Computed values

* In8SbP3As4 in No. 160: DFT (PBEsol) density 5.328 g/cm³, mean distance to the nearest neighbour 2.597 Å, lattice constant a 8.583 Å, lattice constant c 21.00 Å, mean distance from P to its 4 nearest neighbours 2.581 Å, mean distance from Sb to its 4 nearest neighbours 2.742 Å
* FePbGeTaO6 in No. 216: DFT (PBE) density 8.316 g/cm³, mean distance to the nearest neighbour 2.120 Å, lattice constant a 7.880 Å, mean distance from Pb to its 12 nearest neighbours 2.786 Å, mean distance from Ge to its 12 nearest neighbours 2.786 Å